Computed values

DFT-r2SCAN predicts that TiCrB4 in #191 has a calculated density of 4.85 g/cm3, a ΔE vs. competing phases of 14 meV per atom, a cohesive energy of 6.21 eV atom⁻¹ and a density of states at the Fermi energy of 0.29 per eV per atom.
derived from AMSET without the carriers' screening of phonons (r²SCAN's bands fitted to HSE06's, with spin-orbit coupling), and from the phonons' Boltzmann equation (r²SCAN+rVV10) gives AsSe2 in C2 an n-type zT_max at 600 K with κ_lat extrapolated from 300 K of 1.101.
r²SCAN+rVV10 gives TlAsO2 in #29 a modulus of elasticity in shear of 9 GPa and an E of 24 GPa.
Boltzmann equation in r²SCAN gives HfVO4 in #12 a coherence fraction κC/(κP + κC) at 300 K from r2SCAN BTE calculations of 4.93 % and a mean relative phonon linewidth at 300 K (BTE, r2SCAN) of 2.40 %.